According to DFT (PBE), Co3Sn2S2 (R-3m, rhombohedral) (ε_biax = +1% in the (0001) plane, all other strains zero) has a ⟨dNN⟩ of 2.323 angstrom, a minimum first-shell coordination distance d_min of Sn of 2.699 angstrom and a longest Sn bond length in the first coordination shell of 2.894 angstrom. According to DFT (PBE), SnGe3 (R3m, rhombohedral) (under +4.5% shear between [0001] and [1-100]) has a ⟨dNN⟩ of 2.544 angstrom, a minimum first-shell coordination distance d_min of Ge of 2.494 angstrom and a longest Ge bond length in the first coordination shell of 2.693 angstrom. According to PBE+D3(BJ), VPtTe4 (P2/m, monoclinic) (under +4.5% shear between [100] and [010]) has a ⟨dNN⟩ of 2.686 angstrom, a minimum first-shell coordination distance d_min of V of 2.691 angstrom and a longest V bond length in the first coordination shell of 2.730 angstrom. According to DFT (PBE), anti-NiAs-type NbN (ε_biax = -3% in the (11-20) plane, all other strains zero) has a ⟨dNN⟩ of 2.155 angstrom, a minimum first-shell coordination distance d_min of Nb of 2.155 angstrom and a longest Nb bond length in the first coordination shell of 2.173 angstrom. According to DFT (PBE), RePtNiGa (F-43m, cubic) (lattice parameters set to MnPtNiGa values) has a ⟨dNN⟩ of 2.616 angstrom and an average distance from the Re site to its 8 nearest neighbors of 2.616 angstrom. According to DFT (PBEsol), rhombohedral Sb (ε_biax = +1% in the (0001) plane, all other strains zero) has a ⟨dNN⟩ of 2.944 angstrom, a minimum first-shell coordination distance d_min of Sb of 2.944 angstrom and a longest Sb bond length in the first coordination shell of 3.326 angstrom. According to DFT (PBE), B20 CoSi (under +4.5% shear between [001] and [110]) has a ⟨dNN⟩ of 2.309 angstrom, a minimum first-shell coordination distance d_min of Co of 2.278 angstrom and a longest Co bond length in the first coordination shell of 2.797 angstrom. At the DFT (PBEsol) level, TiAl3 (I4/mmm) (on the lattice of HfAl3) shows a ⟨dNN⟩ of 2.806 angstrom and an average distance from the Ti site to its 12 nearest neighbors of 2.877 angstrom. At the DFT (PBEsol) level, PtNiAl2 (P4/mmm, tetragonal) (under +2.25% shear between [010] and [001]) shows a ⟨dNN⟩ of 2.518 angstrom, a minimum first-shell coordination distance d_min of Ni of 2.486 angstrom and a longest Ni bond length in the first coordination shell of 2.524 angstrom. According to DFT (PBE), SnCdSTe (R3m, rhombohedral) (lattice parameters set to PbCdSTe values) (remark: doubtful) has a ⟨dNN⟩ of 2.877 angstrom. At the DFT (r2SCAN) level, Cd3BeS3Se (R3m) (+4.5% shear strain between [1-100] and [11-20]) shows a ⟨dNN⟩ of 2.312 angstrom, a minimum first-shell coordination distance d_min of Be of 2.136 angstrom and a longest Be bond length in the first coordination shell of 2.292 angstrom. At the DFT (PBE) level, a two-dimensional (2D) nanosheet of Ga6Te3Se2S (biaxial strain ε∥ = +3%) shows a ⟨dNN⟩ of 2.528 angstrom, a thickness between the outermost atoms of 5.058 angstrom, a minimum first-shell coordination distance d_min of Se of 2.512 angstrom and a longest Se bond length in the first coordination shell of 2.574 angstrom. According to DFT (PBE), FePt2Ni (P4/mmm) (+2.25% shear strain between [100] and [001]) has a ⟨dNN⟩ of 2.642 angstrom, a minimum first-shell coordination distance d_min of Pt of 2.642 angstrom and a longest Pt bond length in the first coordination shell of 2.733 angstrom. At the DFT (PBEsol) level, PbZrO3 (P4mm, tetragonal) shows a ⟨dNN⟩ of 2.134 angstrom, a lattice parameter a of 4.117 angstrom, a unit cell dimension c of 4.254 angstrom and an average distance from the Zr site to its 5 nearest neighbors of 2.063 angstrom. At the DFT (PBE) level, BaCaTi2O6 (P4mm, tetragonal) (lattice parameters set to BaSrTi2O6 values) shows a ⟨dNN⟩ of 2.046 angstrom and an average distance from the Ca site to its 12 nearest neighbors of 2.858 angstrom. At the DFT (PBE) level, Ti6AlSiC4 (P-6m2, hexagonal) (+2% axial strain along [1-100] at fixed cross-section) shows a ⟨dNN⟩ of 2.228 angstrom, a minimum first-shell coordination distance d_min of Si of 2.722 angstrom and a longest Si bond length in the first coordination shell of 2.729 angstrom. At the PBE+D3(BJ) level, Mo4S2Se3Te3 (Pm, monoclinic) (+1.5% axial strain along [100] at fixed cross-section) shows a ⟨dNN⟩ of 2.560 angstrom, a minimum first-shell coordination distance d_min of Se of 2.517 angstrom and a longest Se bond length in the first coordination shell of 2.654 angstrom. At the rev-vdW-DF2 level, Ge2SbGaTe5 (P3m1, trigonal) (ε_biax = +3% in the (0001) plane, all other strains zero) shows a ⟨dNN⟩ of 2.968 angstrom, a minimum first-shell coordination distance d_min of Te of 2.825 angstrom and a longest Te bond length in the first coordination shell of 3.226 angstrom. According to DFT (PBEsol), cubic CsCdCl3 (Pm-3m) (+3% biaxial strain in the (001) plane, other dimensions held) has a ⟨dNN⟩ of 2.863 angstrom, a minimum first-shell coordination distance d_min of Cl of 2.604 angstrom and a longest Cl bond length in the first coordination shell of 2.683 angstrom. At the DFT (r2SCAN) level, Al4Sb3N (P-43m, cubic) (lattice parameters set to Ga4Sb3N values) shows a ⟨dNN⟩ of 2.267 angstrom and a mean first-shell distance ⟨R⟩ for the Al site of 2.025 angstrom. According to DFT (PBEsol), rock-salt SnS (Fm-3m, cubic) (ε_biax = +2% in the (001) plane, all other strains zero) has a ⟨dNN⟩ of 2.866 angstrom, a minimum first-shell coordination distance d_min of S of 2.866 angstrom and a longest S bond length in the first coordination shell of 2.923 angstrom. According to DFT (PBE), KYTi2O6 (Cm) (on the lattice of KLaTi2O6) has a ⟨dNN⟩ of 2.017 angstrom and an average distance from the Y site to its 12 nearest neighbors of 2.710 angstrom. At the DFT (PBE) level, a two-dimensional (2D) nanosheet of Zr2SSe3 (lattice parameters set to Mo2SSe3 values) shows a ⟨dNN⟩ of 2.534 angstrom, a thickness between the outermost atoms of 3.699 angstrom and an average distance from the Zr site to its 6 nearest neighbors of 2.619 angstrom. At the rVV10 level, W3MoSe7Te (Cm, monoclinic) (under +2.25% shear between [001] and [010]) shows a ⟨dNN⟩ of 2.582 angstrom, a minimum first-shell coordination distance d_min of Se of 2.562 angstrom and a longest Se bond length in the first coordination shell of 2.590 angstrom. According to DFT (PBEsol), Cu2CoSnS4 (Fmm2) (+3% uniaxial strain along [001], other dimensions held) has a ⟨dNN⟩ of 2.278 angstrom, a minimum first-shell coordination distance d_min of Co of 2.232 angstrom and a longest Co bond length in the first coordination shell of 2.234 angstrom. At the DFT (PBE) level, tetragonal Ruddlesden-Popper Sr3Hf2O7 (I4/mmm, tetragonal) (+2.4% axial strain along [110] at fixed cross-section) shows a ⟨dNN⟩ of 2.211 angstrom, a minimum first-shell coordination distance d_min of Hf of 2.072 angstrom and a longest Hf bond length in the first coordination shell of 2.094 angstrom. At the DFT (r2SCAN) level, Ba2LaCu3O7 (Pmmm, orthorhombic) (ε_biax = +3% in the (001) plane, all other strains zero) shows a ⟨dNN⟩ of 2.153 angstrom, a minimum first-shell coordination distance d_min of Ba of 2.854 angstrom and a longest Ba bond length in the first coordination shell of 2.988 angstrom. According to DFT (PBEsol), a sheet of TaAsCl (+1.6% uniaxial strain along a shortest lattice vector) (remark: doubtful: the cells may differ in a second way, such as a distortion that only some of them made, so their differences needn't come from the stated change) has a ⟨dNN⟩ of 2.560 angstrom, a thickness between the outermost atoms of 3.805 angstrom, a minimum first-shell coordination distance d_min of As of 2.702 angstrom, a longest As bond length in the first coordination shell of 2.713 angstrom and a resulting in-plane strain in the transverse direction of -2.625 %. According to DFT (PBEsol), AuYTe2 (P3m1) (on the lattice of AuBiTe2) has a ⟨dNN⟩ of 2.865 angstrom and an average distance from the Y site to its 4 nearest neighbors of 2.907 angstrom. According to DFT (PBEsol), TeSe (P4/mmm) (-2.25% uniaxial strain along [110], other dimensions held) has a ⟨dNN⟩ of 2.897 angstrom, a minimum first-shell coordination distance d_min of Te of 2.897 angstrom and a longest Te bond length in the first coordination shell of 2.982 angstrom. At the DFT (PBE) level, Ba2ZrVS6 (P-3m1, trigonal) (ε_biax = +1.5% in the (11-20) plane, all other strains zero) shows a ⟨dNN⟩ of 2.615 angstrom, a minimum first-shell coordination distance d_min of S of 2.413 angstrom and a longest S bond length in the first coordination shell of 2.556 angstrom. According to PBE+D3(BJ), NbWSe3Te (P3m1, trigonal) (ε_biax = +2.25% in the (0001) plane, all other strains zero) has a ⟨dNN⟩ of 2.610 angstrom, a minimum first-shell coordination distance d_min of Nb of 2.578 angstrom and a longest Nb bond length in the first coordination shell of 2.784 angstrom.